DFT results

RPBE gives the fcc Cu Σ13 (320)[001] symmetric tilt grain boundary containing Co (one impurity atom per 0.69 nm²) (remark: the same calculation in r2SCAN missed its lab check) a segregation energy from a substitutional site in bulk Cu (negative if bound) (most stable site) of 0.12 eV.